{"compound": "Cd₄SSeTe₂", "space_group": "Cm", "method": "r2SCANh", "remark": "doubtful: it includes the strain energy of another functional's geometry", "mixing energy relative to Cd₄S₃Se and Cd₄Te₃Se in the Cm structure [meV atom⁻¹]": 20.35}